Task: estimate the DFT (r2SCAN) result for silver thioarsenate (space group I-42m, tetragonal).
Answer: calculated Eg 0.8 eV

Q: What does DFT (r2SCAN) give for barium metaniobate (space group C2/m, monoclinic) (at 300 K)?
A: The frequency at 50% cumulative lattice thermal conductivity is 59 cm⁻¹ and the frequency at 90% cumulative lattice thermal conductivity is 416 cm⁻¹.

Q: What does DFT (r2SCAN) give for Sr2PtH6 (space group Cmce)?
A: The one-dimensional r.m.s. amplitude of vibration of strontium atoms at 0 K is 0.043 Å, the one-dimensional r.m.s. amplitude of vibration of platinum atoms at 0 K is 0.038 Å and the one-dimensional r.m.s. amplitude of vibration of hydrogen atoms at 0 K is 0.144 Å.

Q: What does r2SCAN+SOC give for tantalum mononitride (space group I4_1md, tetragonal) (remark: The undoped crystal's own electrons and holes change the coefficient by 10 μV/K or more up to 10¹⁸ per cm³ at 600 K and up to 10¹⁹ at 900 K, and the second set's often at heavier doping and lower temperature too. Those values hang on the gap, and on giving electrons and holes the same relaxation time. r2SCAN usually makes a gap too narrow. HSE06 gives these bands a gap of 0.75 eV)?
A: The thermoelectric power of the undoped crystal parallel to the a axis at 300 K is 479 uV/K, the thermoelectric power of the undoped crystal parallel to the a axis at 600 K is 224 uV/K, the thermoelectric power of the undoped crystal parallel to the a axis at 900 K is 133 uV/K, the c-axis Seebeck coefficient αc (undoped, T = 300 K) is 59 uV/K, the c-axis Seebeck coefficient αc (undoped, T = 600 K) is 22 uV/K and the c-axis Seebeck coefficient αc (undoped, T = 900 K) is 13 uV/K.

Q: What does r2SCAN+SOC give for p-type transport in lead(IV) sulfide (space group I4/mcm, tetragonal) (remark: The undoped crystal's own electrons and holes change the coefficient by 10 μV/K or more up to 10¹⁸ per cm³ at 300 K, up to 10¹⁹ at 600 K and up to 10¹⁹ at 900 K, and the second set's often at heavier doping and lower temperature too. Those values, of which some even have their sign reversed, hang on the gap, and on giving electrons and holes the same relaxation time. r2SCAN usually makes a gap too narrow. HSE06 gives these bands a gap of 0.25 eV)?
A: The Seebeck coefficient S at T = 900 K and doping concentration 1e+18 cm⁻³ is -38 uV/K, the Seebeck coefficient S at T = 900 K and doping concentration 1e+19 cm⁻³ is 13 uV/K and the Seebeck coefficient S at T = 900 K and doping concentration 1e+20 cm⁻³ is 128 uV/K.

Task: estimate the DFT (r2SCAN) result for Nb2NiRuSn2 (space group I-42d) (at 600 K).
Answer: frequency at 50% cumulative lattice thermal conductivity 68 cm⁻¹ and frequency at 90% cumulative lattice thermal conductivity 166 cm⁻¹

Q: What does DFT (r2SCAN) give for rhombohedral cadmium metastannate (at 600 K)?
A: The lattice heat conductivity is 3.9 W/(m·K), the isotope-pure lattice thermal conductivity (LTC) is 4.0 W/(m·K), the lattice thermal conductivity κL for 100 nm grains is 2.8 W/(m·K), the phononic thermal diffusivity is 1.3 mm²/s, the constant-volume heat capacity is 2.99 MJ/(m³ K) and the heat-capacity-weighted phonon–phonon linewidth in per cent of frequency is 3.8.

Q: What does r2SCAN+rVV10 give for NaSrP (space group P-62m, hexagonal) (at 300 K)?
A: The median mean free path of heat carriers is 33 nm, the median vg (heat carriers) is 2.8 km s⁻¹ and the median relaxation time of heat-carrying phonons is 9.8 ps.